Calculated properties

B3AlN3As in Pmm2 | DFT (PBEsol) | calculated VBM–CBM gap: 0.00 eV
NbNi2 in Immm | DFT (PBEsol) | atomic volume: 12.6 Å^3/atom
Y$_{7}$LuC$_{3}$N in R3m, pressure: 1.5 GPa | DFT (PBEsol) | atomic volume: 21.0 Å^3/atom
Pb3Zn3S4Te2 in P3m1 | PET-OMat-S (machine-learned potential) | atomic volume: 29.6 Å^3/atom
Cs2Cu2ZrTe4 in C222 | DFT (r2SCAN) | atomic volume: 34.6 Å^3/atom
Ta5CoSi2 in P-4m2, on the lattice of V5CoSi2 | DFT (r2SCAN) | mean nearest-neighbor separation: 2.364 angstrom | mean bond length between the Ta site and its 14 nearest neighbours: 2.681 angstrom
B6NP5 in Pmm2, -3% biaxial strain in the (001) plane | DD-RSH-CAM | strong optical absorption onset E$_{onset}$ at 10 μm⁻¹: 4.160 eV | optical reflectivity at a wavelength of 589 nm: 24.66 % | index of refraction n for 589 nm light: 2.973 | absorption index k at 589 nm: 0.002 | index of refraction n for 193 nm light: 4.401 | absorption index k at 193 nm: 1.628
double perovskite Cs2NaScCl6 in Fm-3m | mTASK (remark: doubtful) | electron effective mass: 4.10 m_e